Calculated properties

We ran optB88-vdW on AlInGa2P3Sb (Pm) (remark: doubtful: it includes the strain energy of another functional's geometry) and found that its energy relative to the composition-weighted average of In2Ga2P3Sb and Al2Ga2P3Sb in their R3m forms is -1.305 meV/atom.